DFT results

We ran r2SCAN with HSE06 band edges on O-site Cl in TlCd(NO2)3 in No. 146 (Wyckoff position 9b at (0.0, 0.77, 0.29)) and found that its (+1/0) charge transition level above the VBM is 1.09 eV, its (+1/0) charge transition level below the CBM is 2.76 eV, its (0/-1) charge transition level above the VBM is 2.13 eV and its (0/-1) charge transition level below the CBM is 1.72 eV.

We ran r2SCAN+rVV10 with HSE06 band edges on Se vacancy in SiAs4Se8 in F-43m (site 16e at 0.62 0.62 0.62) (remark: further charges may be stable) and found that its (+2/0) charge transition level above the VBM is 0.25 eV and its (+2/0) charge transition level below the CBM is 0.78 eV.

When a missing Mg atom in Mg3HgSe4 in No. 215 is calculated with r2SCAN+rVV10 with HSE06 band edges, the (+3/+2) charge transition level above the VBM is 0.17 eV, the (+3/+2) charge transition level below the CBM is 2.16 eV, the (+2/0) charge transition level above the VBM is 0.62 eV, the (+2/0) charge transition level below the CBM is 1.71 eV, the (-1/-2) charge transition level above the VBM is 1.49 eV and the (-1/-2) charge transition level below the CBM is 0.84 eV.

We ran r2SCAN with HSE06 band edges on P-site Se in hexagonal Li3P and found that its (+1/0) charge transition level above the VBM is 1.27 eV and its (+1/0) charge transition level below the CBM is 0.04 eV.

We ran DD-RSH-CAM on a Zn-on-Te antisite in Mg2ZnTe3 in No. 9 (site 4a: 0.38 0.08 0.14) and found that its (+2/+1) charge transition level above the VBM is 1.60 eV, its (+2/+1) charge transition level below the CBM is 1.94 eV, its (+1/0) charge transition level above the VBM is 1.70 eV, its (+1/0) charge transition level below the CBM is 1.84 eV, its (0/-1) charge transition level above the VBM is 2.49 eV and its (0/-1) charge transition level below the CBM is 1.05 eV.

We ran r2SCAN+rVV10 with HSE06 band edges on an As-on-Se antisite in CsAsSe2 in No. 61 (8c (0.02, 0.63, 0.72)) and found that its (0/-1) charge transition level above the VBM is 1.01 eV and its (0/-1) charge transition level below the CBM is 0.99 eV.

We ran r2SCAN with HSE06 band edges on In-site Ce in luzonite-type InGa3N4 (remark: further charges may be stable) and found that its (+1/0) charge transition level above the VBM is 1.54 eV and its (+1/0) charge transition level below the CBM is 0.61 eV.

We ran r2SCAN with HSE06 band edges on a Ta-on-Ca antisite in Ca2Ta2O7 in No. 12 and found that its (+3/+2) charge transition level above the VBM is 3.85 eV, its (+3/+2) charge transition level below the CBM is 2.40 eV, its (+2/+1) charge transition level above the VBM is 4.91 eV, its (+2/+1) charge transition level below the CBM is 1.34 eV, its (+1/0) charge transition level above the VBM is 4.98 eV and its (+1/0) charge transition level below the CBM is 1.27 eV.

We ran r²SCAN on a pair made of a substitutional Bi dopant and a substitutional C dopant in diamond cubic Si and found that its (+1/0) charge transition level above the VBM is 0.46 eV and its (0/-1) charge transition level above the VBM is 0.74 eV.

When a pair made of Al-site Be and N-site S in w-AlN is calculated with r²SCAN (remark: at or just beyond a band edge in HSE06), the (0/-1) charge transition level above the VBM is 5.13 eV.

We ran r2SCAN with HSE06 band edges on Hf-site Sc in cotunnite HfO2 in No. 62 and found that its (+1/-1) charge transition level above the VBM is 0.68 eV and its (+1/-1) charge transition level below the CBM is 4.29 eV.

We ran r²SCAN on a pair made of In-site Sn and a missing In atom in zinc-blende InP (remark: Sn_In–v_In can rearrange into a lower defect) and found that its (-1/-2) charge transition level above the VBM is 0.48 eV.